Calculated properties

PET-OMat-S (machine-learned potential) run on ordered SnS1.25Se0.75 (Cm), under uniaxial strain of -1.2% in the [010] direction finished: atomic volume = 25.4 A^3/atom
PBEsol run on SnC2O6 (C2) finished: avg. NN distance at the C site (4 neighbors) = 1.399 Å
LDA run on MgIrAs2 (R3m) finished: atomic volume = 22.7 A^3/atom
PBE+U run on Pb5HfCr4O15 (Cmm2) finished: atomic volume = 13.1 A^3/atom
PBE+D3(BJ) run on MgZn2Te3 (P-4m2) finished: theoretical electronic band gap = 1.58 eV
r2SCAN run on Ni2Si (Fm-3m), on the lattice of Pd2Si finished: elastic constant C12 = 32.34 GPa, elastic constant C44 = 38.93 GPa, highest spin magnetic moment among all atomic sites = 0.214 μ_B
PBE run on WCoSi (Pnma) (remark: doubtful: the average over energy may be far from the value at the Fermi level itself, and can even change the other way) finished: mean density of states in a window of roughly ±0.4 eV centred on E_F = 0.715 states/eV per atom
PBEsol run on Ta3WMo4N4 (P4mm), biaxial ε_∥ = -1.5%, (001) plane (remark: doubtful) finished: strain energy per atom = 11.16 meV per atom
PBEsol run on Mn2OS (R-3m), (10-11)-layered antiferromagnetic order (remark: doubtful) finished: theoretical electronic band gap = 0.45 eV
LDA run on AgInSe2 (R-3m), +2.4% uniaxial strain along [1-100], other dimensions held finished: mean density of states in a window of roughly ±0.2 eV centred on E_F = 0.379 states/eV per atom, average v_F = 4.785 10⁵ m/s
LAK run on EuIn2Al2 (Imm2) finished: formation energy = -0.24 eV/atom
EAM (force field) run on CoNi2Cu (I-4m2) finished: G_H = 75.26 GPa, polycrystalline Young's modulus (Hill) = 196.4 GPa, elastic constant C11 = 224.0 GPa, elastic constant C12 = 140.9 GPa, elastic constant C13 = 139.8 GPa, elastic constant C33 = 222.3 GPa
GLLB-SC run on beta-NaS (P63/mmc) finished: effective mass of electrons = 0.59 m₀
LDA run on LaMnSi (P4/nmm), (001)-layered antiferromagnetic order (remark: doubtful: it includes the strain energy of another functional's geometry) finished: energy difference ΔE with respect to the ferromagnetically initialised state = 7.07 meV per Mn atom
PBE+D3(BJ) run on ordered W0.5Mo0.5S1.75Se0.25 (Cm), (100) in-plane biaxial strain of +2.4%, no out-of-plane cell relaxation finished: orientationally averaged effective hole mass (harmonic average) = 0.637 m₀, strain energy per atom = 17.34 meV per atom, mean in-plane normal stress in the tension-positive convention = 6.244 GPa
HSE06 run on ordered MnS0.5Te0.5 (Cm) finished: theoretical electronic band gap = 1.37 eV